{"compound": "intermetallic Ta2NbW3", "space_group": "Cmmm", "method": "GGA-PBEsol", "remark": "without LO-TO splitting", "highest Γ-point phonon frequency [1/cm]": 222}